Simulation summary

Compound  Space group  Theory  Volume [Å³/atom]
V$_{2}$ScB$_{6}$  P6$_{3}$/mmc  PBEsol  8.3